Calculated properties

vdW-DF2 predicts that boron antimonide (P6_3/mmc) has a calculated band gap of 0.00 eV.